Simulation summary

compound, case, method, remark, result
clean Pt(111) surface, "MoO2Cl2 adsorbed on a full inhibitor layer of bis(dimethylamino)dimethylsilane (bound by SiMe2(NMe2)2 → SiC6H17N2* + ½ H2; 1.2 per nm²), surface cell area 1.67 nm²", transition-state theory on optB88-vdW//r2SCAN+rVV10, not checked against measurements; with estimated vibrations, Arrhenius activation energy of molecular desorption (400 °C) 1.31 eV; log10 of the rate constant of molecular desorption in s⁻¹ (250 °C) 4.7; log10 of the rate constant of molecular desorption in s⁻¹ (400 °C) 7.6; log10 of the rate constant of molecular desorption in s⁻¹ (550 °C) 9.4
amorphous Al2O3 with 7.2 OH per nm², "1,2,4-triazole adsorbed, 1.11 nm² cell", transition-state theory on r2SCAN+rVV10, not checked against measurements; includes a surface proton's move; one patch of a glass that a learned potential made; the slab has a lower form, Arrhenius activation energy of molecular desorption (250 °C) 1.48 eV; log10 of the prefactor of molecular desorption in s⁻¹ (250 °C) 17.9; log10 of the rate constant of molecular desorption in s⁻¹ (150 °C) 0.3; log10 of the rate constant of molecular desorption in s⁻¹ (250 °C) 3.7; log10 of the rate constant of molecular desorption in s⁻¹ (350 °C) 5.9; log10 of the rate constant of molecular desorption in s⁻¹ (450 °C) 7.6
clean TiN (100) facet, "WF6 adsorbed on a full inhibitor layer of aniline (bound by aniline → C6H6N* + ½ H2; 4.5 per nm²), less one molecule per cell,, surface cell area 1.78 nm²", transition-state theory on optB88-vdW//r2SCAN+rVV10, "not checked against measurements; it binds more strongly between the inhibitors; the adsorbed precursor is ionized, so this holds only at about one per cell; with estimated vibrations", Arrhenius activation energy of molecular desorption (400 °C) 0.67 eV; log10 of the rate constant of molecular desorption in s⁻¹ (250 °C) 9.0; log10 of the rate constant of molecular desorption in s⁻¹ (400 °C) 10.5; log10 of the rate constant of molecular desorption in s⁻¹ (550 °C) 11.4
amorphous TiO2 with 4.1 OH per nm², "tricarbonyl(trimethylenemethane)ruthenium adsorbed on a full inhibitor layer of pyridine (bound by pyridine + H* → C5H6N*; 1.4 per nm²), 1.46 nm² cell", transition-state theory on optB88-vdW//r2SCAN+rVV10, not checked against measurements; one patch of a glass that a learned potential made; the reference layer relaxed to a lower form; with estimated vibrations, Arrhenius activation energy of molecular desorption (250 °C) 0.75 eV; log10 of the rate constant of molecular desorption in s⁻¹ (150 °C) 8.6; log10 of the rate constant of molecular desorption in s⁻¹ (250 °C) 10.3; log10 of the rate constant of molecular desorption in s⁻¹ (350 °C) 11.5
a-WO3 with 4.1 OH/nm² (W native oxide model), "(ethylcyclopentadienyl)(pyrrolyl)ruthenium adsorbed, surface cell area 1.46 nm²", transition-state theory on rev-vdW-DF2//r2SCAN+rVV10, not checked against measurements; one patch of a glass that a learned potential made, Arrhenius activation energy of molecular desorption (250 °C) 1.20 eV; log10 of the rate constant of molecular desorption in s⁻¹ (150 °C) 4.5; log10 of the rate constant of molecular desorption in s⁻¹ (250 °C) 7.2; log10 of the rate constant of molecular desorption in s⁻¹ (350 °C) 9.1; log10 of the rate constant of molecular desorption in s⁻¹ (450 °C) 10.4
a-Ta2O5 (4.7 OH/nm²), "tetrakis(tert-butoxo)hafnium adsorbed, surface cell area 1.27 nm²", transition-state theory on HSE06-D3(BJ)//r2SCAN+rVV10, not checked against measurements; crowded by its periodic images; one patch of a glass that a learned potential made; the slab has a lower form, Arrhenius activation energy of molecular desorption (250 °C) 2.39 eV; log10 of the rate constant of molecular desorption in s⁻¹ (150 °C) -6.5; log10 of the rate constant of molecular desorption in s⁻¹ (250 °C) -1.0; log10 of the rate constant of molecular desorption in s⁻¹ (350 °C) 2.7; log10 of the rate constant of molecular desorption in s⁻¹ (450 °C) 5.3
clean Ru(0001) surface, "(tert-butyl)(dimethylamino)dimethylsilane adsorbed, surface cell area 1.01 nm²", transition-state theory on rev-vdW-DF2//r2SCAN+rVV10, this method missed its lab check on desorption, Arrhenius activation energy of molecular desorption (250 °C) 0.95 eV; log10 of the rate constant of molecular desorption in s⁻¹ (150 °C) 8.5; log10 of the rate constant of molecular desorption in s⁻¹ (250 °C) 10.7; log10 of the rate constant of molecular desorption in s⁻¹ (350 °C) 12.2
amorphous Si3N4 with 4.3 NH2 and 4.3 NH per nm², "(diisopropylamino)silane adsorbed, 1.16 nm² cell", transition-state theory on ωB97M-V//r2SCAN+rVV10, not checked against measurements; one patch of a glass that a learned potential made; the slab has a lower form, Arrhenius activation energy of molecular desorption (250 °C) 0.67 eV; log10 of the rate constant of molecular desorption in s⁻¹ (150 °C) 9.8; log10 of the rate constant of molecular desorption in s⁻¹ (250 °C) 11.3; log10 of the rate constant of molecular desorption in s⁻¹ (350 °C) 12.3; log10 of the rate constant of molecular desorption in s⁻¹ (450 °C) 13.1
clean W(110) surface, "SiH2I2 adsorbed, surface cell area 1.13 nm²", transition-state theory on r2SCAN+rVV10, "a lower, reacted state exists", Arrhenius activation energy of molecular desorption (250 °C) 3.74 eV; log10 of the prefactor of molecular desorption in s⁻¹ (250 °C) 17.6; log10 of the rate constant of molecular desorption in s⁻¹ (150 °C) -27.1; log10 of the rate constant of molecular desorption in s⁻¹ (250 °C) -18.5; log10 of the rate constant of molecular desorption in s⁻¹ (350 °C) -12.7; log10 of the rate constant of molecular desorption in s⁻¹ (450 °C) -8.6
hydroxylated m-ZrO2(-111) slab carrying 4.5 bridging OH per nm², "bis(ethylcyclopentadienyl)ruthenium adsorbed on a full inhibitor layer of (dimethylamino)trimethylsilane (bound by SiMe3(NMe2) + H* → SiC3H9* + C2H7N; 3.0 per nm²), less one molecule per cell,, surface cell area 1.33 nm²", transition-state theory on HSE06-D3(BJ)//r2SCAN+rVV10, not checked against measurements; with estimated vibrations, Arrhenius activation energy of molecular desorption (250 °C) 1.06 eV; log10 of the rate constant of molecular desorption in s⁻¹ (150 °C) 5.6; log10 of the rate constant of molecular desorption in s⁻¹ (250 °C) 8.0; log10 of the rate constant of molecular desorption in s⁻¹ (350 °C) 9.6
a-SiO2 (4.1 OH/nm²), "triethylaluminium adsorbed, surface cell area 1.45 nm²", transition-state theory on rev-vdW-DF2//r2SCAN+rVV10, not checked against measurements; one patch of a glass that a learned potential made; the slab has a lower form, Arrhenius activation energy of molecular desorption (250 °C) 0.94 eV; log10 of the rate constant of molecular desorption in s⁻¹ (150 °C) 8.5; log10 of the rate constant of molecular desorption in s⁻¹ (250 °C) 10.7; log10 of the rate constant of molecular desorption in s⁻¹ (350 °C) 12.1; log10 of the rate constant of molecular desorption in s⁻¹ (450 °C) 13.2
a-HfO2 (6.7 OH/nm²), "tetrakis(dimethylamido)hafnium adsorbed, surface cell area 1.19 nm²", transition-state theory on optB88-vdW//r2SCAN+rVV10, not checked against measurements; includes a rearrangement of the surface; one patch of a glass that a learned potential made, Arrhenius activation energy of molecular desorption (250 °C) 1.95 eV; log10 of the rate constant of molecular desorption in s⁻¹ (150 °C) 0.4; log10 of the rate constant of molecular desorption in s⁻¹ (250 °C) 4.8; log10 of the rate constant of molecular desorption in s⁻¹ (350 °C) 7.8; log10 of the rate constant of molecular desorption in s⁻¹ (450 °C) 10.0